Calculated properties

Q: What does r2SCAN ΔSCF give for an As_O center in beta-gallium oxide (space group C2/m, #12) (charge -1, on the O site with 3 Ga at 1.84 to 1.94 Å, atom: As with 5 Ga at 2.25 to 2.73 Å and 4 O at 2.82 to 2.85 Å, part of the defect) (remark: such values missed their lab check)?
A: The As 3d core-level binding energy shift relative to substitutional As on the Ga site in charge state +2 is -6.81 eV, the initial-state term of ΔEB(As 3d) (reference: As on the Ga site, defect charge +2) is -6.43 eV and the final-state screening term in ΔEB(As 3d) relative to As_Ga(q = +2) is -0.38 eV.